At the r²SCAN level, La2Cd2Ge (#63) (+0.75% [100] uniaxial strain) shows a longest Cd–X distance (X = first-shell neighbor) of 2.774 Å.
According to r²SCAN, TaMo15 (#221) (remark: doubtful) has a C44 of 108.7 GPa.
At the r²SCAN level, ordered ZnS0.25Se0.25Te0.5 (#12) shows a cell volume per atom of 21 Å³/atom.
At the r²SCAN level, Co2Sn3 (#116) ((001) plane strained biaxially by +2%) (remark: doubtful) shows a magnetic moment per atom of 0.4 μB/atom.
At the r²SCAN level, PbCd2HgSe4 (#39) shows a directionally averaged hole effective mass (harmonic mean) of 0.845 mₑ and a total energy with respect to the I-42m-ordered phase of 0.584 meV/atom.
At the HSE06 level, NiPtAg4Cu10 (Pm) shows a calculated bandgap of 0.0 eV.
According to MACE-MPA-0 (machine-learned potential), Tl2MnSnTe4 (#121) has a formation energy from the elements of -0.3 eV/atom.
At the PBEsol level, Ir3AgCu2 (P3m1) shows an average DOS within approximately ±0.2 eV of the Fermi level of 0.828 states/eV per atom.
According to PET-MAD-S 1.6 (machine-learned potential), ZrTi2VC4 (#12) ((001) plane strained biaxially by -1.2%) has a cell volume per atom of 10 Å³/atom.
At the PET-OMat-S (machine-learned potential) level, NbMoTe4 (#164) (remark: doubtful: it includes the strain energy of another functional's geometry) shows a formation energy from the elements of -0.4 eV/atom.
According to HSE06, MnCdS2 (#115) (lattice fixed to that of MnCoS2) has a largest atomic spin magnetic moment of 4.238 Bohr magnetons.
At the HSEsol level, ThMn2Si2 (#139) (uud state) shows a calculated bandgap of 0.0 eV.
According to MACE-MPA-0 (machine-learned potential), MoCu3 (#223) has a formation energy from the elements of 0.5 eV/atom.
According to HSE06, Mg2ZnSe2Te (#36) has a calculated bandgap of 3.1 eV.
At the TASK level, BeMg4Se5 (#82) shows an electron effective mass m* of 0.40 mₑ.
According to LAK, HfZr5C3N3 (#8) ((001) plane strained biaxially by -2.4%) has an average DOS within approximately ±0.4 eV of the Fermi level of 0.262 states/eV per atom.